{"formula": "VPtO₄", "sg": "Cmmm", "case": "ion: Cu, by: interstitial, directions: 1", "xc": "HSE06 (on a learned potential's structures, which DFT didn't relax again where its forces were small, with any size correction from that potential's own relaxations, and in HSE06's lattice)", "remark": "here with no correction for the supercell's size", "HSE06 diffusion barrier for interstitial copper along the most favourable path [eV]": 0.421}
{"formula": "Fe₂ScSiC(102)", "sg": "Cmcm", "xc": "r2SCAN", "specific surface energy [J/m2]": 1.9}